Simulation summary

Y2RhPd (space group Fm-3m) by r2SCAN → unscreened Drude ħω_p 5.71 eV, lowest-energy plasmon 10.34 eV, negative of the ratio of the real to the imaginary part of the permittivity at 633 nm 0.46, solar absorptance α$_{s}$ (opaque) 40 %, daylight transmittance of a 10 nm film 42 %, average interband ε₂ between 800 and 2500 nm 23
Ca$_{2}$Pt$_{4}$AgGa$_{3}$ (space group P$\bar{4}$m2, #115) by r2SCAN → unscreened Drude ħω_p 4.33 eV, smallest principal Drude plasma energy ħω_p 4.13 eV, lowest-energy plasmon 11.35 eV, negative of the ratio of the real to the imaginary part of the permittivity at 633 nm 0.43, solar absorptance α$_{s}$ (opaque) 36 %, daylight transmittance of a 10 nm film 29 %
Sr$_{2}$In$_{3}$Sn$_{2}$ (space group C2/m, #12) by r2SCAN → unscreened Drude ħω_p 3.74 eV, smallest principal Drude plasma energy ħω_p 2.19 eV, lowest-energy plasmon 11.26 eV, solar absorptance α$_{s}$ (opaque) 39 %, daylight transmittance of a 10 nm film 18 %, spectral width of the indefinite-permittivity range 0.00 eV
Ba2MgPt4Zn3 (space group P-4m2) by r2SCAN → unscreened Drude ħω_p 3.74 eV, smallest principal Drude plasma energy ħω_p 3.13 eV, lowest-energy plasmon 11.19 eV, negative of the ratio of the real to the imaginary part of the permittivity at 633 nm 0.33, solar absorptance α$_{s}$ (opaque) 41 %, daylight transmittance of a 10 nm film 36 %
SrAu3Al2 (space group Cmcm) by r2SCAN → unscreened Drude ħω_p 3.98 eV, smallest principal Drude plasma energy ħω_p 3.54 eV, lowest-energy plasmon 10.58 eV, negative of the ratio of the real to the imaginary part of the permittivity at 633 nm 0.18, solar absorptance α$_{s}$ (opaque) 39 %, daylight transmittance of a 10 nm film 29 %
Sr$_{3}$Cu$_{2}$In$_{7}$ (space group R$\bar{3}$m, #166) by r2SCAN → unscreened Drude ħω_p 5.00 eV, smallest principal Drude plasma energy ħω_p 4.25 eV, lowest-energy plasmon 11.22 eV, negative of the ratio of the real to the imaginary part of the permittivity at 633 nm 0.66, solar absorptance α$_{s}$ (opaque) 31 %, daylight transmittance of a 10 nm film 26 %
Fe$_{2}$PdAu (space group P4/mmm, #123) by r2SCAN → unscreened Drude ħω_p 5.96 eV, negative of the ratio of the real to the imaginary part of the permittivity at 633 nm 0.63, solar absorptance α$_{s}$ (opaque) 33 %, daylight transmittance of a 10 nm film 29 %, spectral width of the indefinite-permittivity range 0.00 eV, average interband ε₂ between 800 and 2500 nm 41
Ti$_{4}$Ru$_{3}$Rh (space group Pmmm, #47) by r2SCAN → unscreened Drude ħω_p 4.15 eV, smallest principal Drude plasma energy ħω_p 3.49 eV, lowest-energy plasmon 10.85 eV, solar absorptance α$_{s}$ (opaque) 43 %, daylight transmittance of a 10 nm film 14 %, spectral width of the indefinite-permittivity range 0.00 eV
Y4N3S (space group R-3m) by r2SCAN → unscreened Drude ħω_p 3.56 eV, smallest principal Drude plasma energy ħω_p 2.13 eV, lowest-energy plasmon 1.70 eV, onset of interband transitions 0.37 eV, energy width of the transparent range above the plasmon 1.23 eV, solar absorptance α$_{s}$ (opaque) 57 %
Y$_{4}$PtS$_{3}$ (space group Cmmm, #65) by r2SCAN → unscreened Drude ħω_p 3.02 eV, smallest principal Drude plasma energy ħω_p 2.82 eV, lowest-energy plasmon 13.00 eV, solar absorptance α$_{s}$ (opaque) 53 %, daylight transmittance of a 10 nm film 53 %, spectral width of the indefinite-permittivity range 0.00 eV
Ba$_{3}$YIn$_{2}$O$_{6}$ (space group P$\bar{3}$m1, #164) by r2SCAN → unscreened Drude ħω_p 1.51 eV, smallest principal Drude plasma energy ħω_p 0.59 eV, lowest-energy plasmon 0.87 eV, onset of interband transitions 0.39 eV, energy width of the transparent range above the plasmon 1.61 eV, solar absorptance α$_{s}$ (opaque) 84 %
Ti$_{5}$WGa$_{4}$ (space group P4/mmm, #123) by r2SCAN → unscreened Drude ħω_p 2.45 eV, smallest principal Drude plasma energy ħω_p 1.35 eV, lowest-energy plasmon 18.17 eV, solar absorptance α$_{s}$ (opaque) 44 %, daylight transmittance of a 10 nm film 20 %, spectral width of the indefinite-permittivity range 0.00 eV
Mg$_{5}$Zn$_{3}$ (space group I4/mcm, #140) by r2SCAN → unscreened Drude ħω_p 5.91 eV, lowest-energy plasmon 11.49 eV, negative of the ratio of the real to the imaginary part of the permittivity at 633 nm 2.1, solar absorptance α$_{s}$ (opaque) 13 %, daylight transmittance of a 10 nm film 19 %, spectral width of the indefinite-permittivity range 0.00 eV
Al$_{5}$Ge (space group Cmmm, #65) by r2SCAN → unscreened Drude ħω_p 10.87 eV, smallest principal Drude plasma energy ħω_p 10.49 eV, lowest-energy plasmon 16.46 eV, negative of the ratio of the real to the imaginary part of the permittivity at 633 nm 1.8, solar absorptance α$_{s}$ (opaque) 10 %, daylight transmittance of a 10 nm film 6 %
Ti3Rh4Ga (space group Pmma) by r2SCAN → unscreened Drude ħω_p 3.20 eV, smallest principal Drude plasma energy ħω_p 1.98 eV, lowest-energy plasmon 12.34 eV, solar absorptance α$_{s}$ (opaque) 45 %, daylight transmittance of a 10 nm film 23 %, spectral width of the indefinite-permittivity range 0.00 eV
Pt$_{2}$CuZn (space group Fm$\bar{3}$m, #225) by r2SCAN → unscreened Drude ħω_p 5.92 eV, lowest-energy plasmon 17.69 eV, negative of the ratio of the real to the imaginary part of the permittivity at 633 nm 0.23, solar absorptance α$_{s}$ (opaque) 38 %, daylight transmittance of a 10 nm film 23 %, average interband ε₂ between 800 and 2500 nm 27